Simulation summary

Task: estimate the LAK result for a stack of orthorhombic Hf0.5Zr0.5O2 between TiN(111) electrodes with 5.6 more O per nm² (interface index 2) (remark: one small model of the interface; the same calculation in HSE06 failed its lab check on electron barriers).
Answer: hole barrier Φh (EF to oxide VBM) 3.83 eV